Simulation summary

Q: What does HSE give for NaSbTeO6 (P312)?
A: The theoretical E_gap is 4.4 eV.

Q: What does r²SCAN give for SrCu4Sn2 (I4/mcm)?
A: The compression modulus is 84 GPa.

Task: estimate the r2SCAN, with HSE06's ε∞ result for monoclinic Gd2O3 (C2/m).
Answer: ε(0) 24
Experiment gives Gd2O3 (Ia-3) a static permittivity of 17.

Q: What does r²SCAN give for CrFe3Si2 (P-3m1)?
A: The total magnetic moment per atom is 0.0 μ_B/atom.

Task: estimate the r2SCAN+rVV10 result for Al₂NaKSb₈ (No. 11).
Answer: mass density 4.77 g/cc, energy relative to the most stable decomposition products 9 meV per atom and cohesive energy Ec 2.92 eV/atom

Q: What does r2SCAN+DMFT at 600 K with a fixed double counting, paramagnetic, with an assumed rate for phonons give for V7Fe17Ga4Al4 (I4mm)?
A: The ρ(T = 600 K) calculated within DMFT is 798 uOhm cm.

Q: What does HSE give for tin dioxide (No. 217)?
A: The theoretical E_gap is 4.2 eV.
Experiment gives SnO2 (P42/mnm) a band gap of 3.5 eV (approximate).

Q: What does GGA-PBEsol give for the (10-11) surface of Nb2SnB (P63/mmc)?
A: The surface energy σ is 2.2 J/m^2.

Q: What does r²SCAN give for ULu₂O₆ (No. 15)?
A: The mass density is 10.32 g/cc, the energy relative to the most stable decomposition products is 31 meV per atom and the cohesive energy Ec is 7.13 eV/atom.

Task: estimate the HSE result for InAgSi₂As₄ (No. 82) (temperature: 300, grain: 50).
Answer: κL along c at 300 K (HSE06, phonon BTE) 6.63 W m-1 K-1 and ratio of polycrystalline to single-crystal lattice thermal conductivity for 50 nm grains at 300 K in HSE06 32 %

Q: What does r²SCAN give for OsRuRe₁₄ (No. 38)?
A: The E_f is 0.0 eV/atom.

Q: What does r2SCAN+rVV10 give for ZrNb2SbTe6 (I4/mmm)?
A: The elastic shear modulus is 67 GPa and the Young's modulus E is 163 GPa.